Calculated properties

YTaN₂O (space group Pnma) by PBEsol (remark: without LO-TO splitting) → highest optical phonon frequency at Γ 878 cm-1
In₃Te₂(112̄0) surface (space group R3̄m), 6.5 Å thick by HISS → theoretical bandgap 0.00 eV
CdZn3S3Te (space group Cm), (010) surface, 7.9 Å film by HSE06 → theoretical bandgap 2.91 eV
Ta₂WO₆ (space group P4₂/mnm) by PET-OMat-S (machine-learned potential) (remark: doubtful: it relaxed to a cell whose proportions differ from the given one's by over 8%; without LO-TO splitting) → highest optical phonon frequency at Γ 689 cm-1